Within DFT-r2SCAN, half-Heusler HfIrAs is found to have a G_Hill of 65.56 GPa, a modulus of elasticity (Hill average) of 175.2 GPa, a C11 of 248.2 GPa, a C12 of 142.7 GPa, a C44 of 75.81 GPa and a polycrystalline Poisson's ratio ν (Hill average) of 0.336.
The (001) face of tetragonal Pt4NiCu4 (No. 139) (film 5.5 angstroms in thickness) was studied in DFT (LDA), where its calculated band gap Eg equals 0.0 eV.
Within AM05, the Vac_{In}^0 defect (site 3 of 6) in a sheet of In6Ga2TeSe7 (pure-element reservoirs, 32-atom supercell) (remark: doubtful: it includes the strain energy of another functional's geometry) is found to have a defect formation energy of 2.1 eV.
Within DFT-HSE06, cubic Cm3CdO4 (No. 221) (remark: not the ground state) is found to have a mean atomic volume of 15 A^3/atom.